Calculated properties

We ran SOGGA on NiAlO3 (R-3) and found that its electronic density of states near the Fermi level (within about 0.2 eV) is 0.472 states/eV per atom, its spin polarisation near the Fermi level is 99.99 % and its maximum local spin moment is 0.767 Bohr magnetons.